Formula	Space group	Method	Second-order elastic constant C11 [GPa]	Second-order elastic constant C12 [GPa]	Second-order elastic constant C13 [GPa]	Second-order elastic constant C33 [GPa]	Second-order elastic constant C44 [GPa]	Second-order elastic constant C14 [GPa]
scandium (Sc)	R-3m	r2SCAN	110	40.8	22.1	115	31.7	6.3